formula & space group & system & functional & remark & result \\
\hline
a-InGaZnO₄ (cooling rate 270 K/ps) & - & O atom (neighbours Ga at 1.86 Å (which has 4 O), Zn at 1.96 Å (5 O), In at 2.22 Å (6 O), In at 2.30 Å (5 O); 1.55 Å from the defect) at an O vacancy (charge +2; the missing O was bonded to 3 In and 1 Zn; nearest metals In at 1.8 Å, Zn at 2.2 Å, In at 2.4 Å, In at 2.6 Å and Zn at 3.3 Å), broadening width 1 eV, energies corrected to reproduce the experimental peak in ZnO & LAK with a full core hole on r2SCAN geometries & such values missed their lab check; a learned potential made the glass; includes a lasting rearrangement of the glass & O K-edge onset energy (σ = 0.25 Mb) 532.15 eV; absorption-weighted mean photon energy ⟨E⟩ at the O K edge from 528 to 548 eV 538.55 eV; X-ray absorption peak energy E_p (O K edge, 1st of 2 peaks) 534.1 eV; hν at the 2nd of 2 O K-edge absorption maxima 543.4 eV \\
α-cristobalite SiO₂(101) slab bearing 4.9 single silanols (≡Si-OH) per square nanometer of surface & - & band of the antisymmetric Hf-Cl stretch of Cl bonded to Hf (mixed with the torsion of OH bonded to Si; one mode per cell) at the reacting site before the step O-HfCl3* + H → O-HfCl2* + HCl (earlier: HfCl4 binds at O-H and loses Cl as HCl), supercell cross-section 1.6 nm² & GGA-PBEsol & not checked against measurements; less sure, as it couples to atoms that were held & out-of-plane IR intensity per cell 13 km/mol \\
non-crystalline In–Ga–Zn oxide with [In]:[Ga]:[Zn] = 1:3:2 & - & O atom (neighbours Ga at 1.80 Å (which has 5 O), Zn at 2.00 Å (5 O), In at 2.12 Å (5 O); 3.04 Å from the defect) at an O vacancy (charge +2; the missing O was bonded to 2 Ga and 1 Zn; nearest metals Ga at 1.9 Å, Zn at 2.1 Å, Ga at 2.6 Å, Ga at 3.2 Å and Zn at 3.3 Å) & HSE06 on r2SCAN geometries & such values missed their lab check; a learned potential made the glass & NQCC C_Q for ¹⁷O 6.29 MHz; electric field gradient asymmetry parameter 0.66 \\
oxygen vacancy near the a-HfO₂/a-Al₂O₃ interface & - & 4.1 Å into a-HfO₂ from interface 1, 3 Hf neighbors (E_F = E_VBM of a-HfO₂, μ set by O₂ molecules) & HSE & one site in one model; not checked against measurements & ΔH_f (q = +1) 3.31 eV; ΔH_f (q = 0) 6.82 eV; ΔH_f (q = -1) 11.77 eV; ΔH_f (q = -2) 16.86 eV \\
polar orthorhombic (Pca21) Hf₀.₅Zr₀.₅O₂ with Y on 12.5% of the cation sites and compensating vacancies on 3.12% of the O sites & - & on a (111) polar-phase template at +2% epitaxial strain, in its own energetically favored orientation, one Hf₁₄Zr₁₄Y₄O₆₂ quasirandom configuration & HSE06 on r2SCAN+rVV10 geometries & not checked against measurements; the best-oriented polar phase is strongly distorted & calculated band gap E_g (counting any defect levels) 5.27 eV \\
hexagonal GaN & P6₃mc & recoil event initiated on the gallium sublattice, wurtzite, coordinated by 4 N, 192-atom supercell at 0 K, recoil direction about 3° from [112̄0] and 33° from the direction to a bonded neighbor, impact parameter 0.2 Å with the Ga atom 3.2 Å ahead & r2SCAN molecular dynamics & not checked against measurements; the pseudopotentials are a few % off in the closest collision; from the kinematics of one head-on collision with a free atom & minimum incident H ion energy to transfer the threshold displacement energy (any surviving defect) 1260 eV; minimum incident He ion energy to transfer the threshold displacement energy (any surviving defect) 345 eV; minimum incident B ion energy to transfer the threshold displacement energy (any surviving defect) 152 eV; minimum incident F ion energy to transfer the threshold displacement energy (any surviving defect) 105 eV; minimum incident Ar ion energy to transfer the threshold displacement energy (any surviving defect) 76.4 eV; minimum incident As ion energy to transfer the threshold displacement energy (any surviving defect) 70.9 eV \\
4H-SiC (space group P6₃mc) with 1.56% of the Si atoms replaced by S (7.6×10²⁰ cm⁻³) & - & periodic dopant array (neutral), hexagonal site, first shell 4 C, lattice not relaxed for doping (undoped r2SCAN), Cs point group at the site, without SOC & TASK on r2SCAN geometries & not checked against measurements; another form is close in energy, and other methods may prefer it & energy shift of the top of the valence band on doping, with the cores of the host atoms lined up 0.045 eV; valence-band-edge spectral weight after doping 86 %; fraction of the valence band edge state on sulfur 3.6 %; E_C(doped) − E_C(undoped) with the host cores aligned 0.020 eV; conduction-band-edge spectral weight after doping 68 %; S contribution to the conduction band minimum 3.3 % \\
HfZrO4 & Pc & Al on Zr's site next to N on O's site, polar orthorhombic phase, Hf and Zr in alternate (001) planes, charge +1, at a 3-fold site of O, C1 symmetry, local vibrational mode: the only one, mainly a stretch of O-N & r²SCAN & - & fractional contribution of the defect's nitrogen atom to the kinetic energy of the mode 0.49; modal KE fraction (O neighbour, 1.43 Å from defect N) 0.49 \\